{"formula": "RbSc2SbSe5", "sg": "P21/m", "xc": "r2SCAN+rVV10", "formation energy [eV/atom]": -1.47}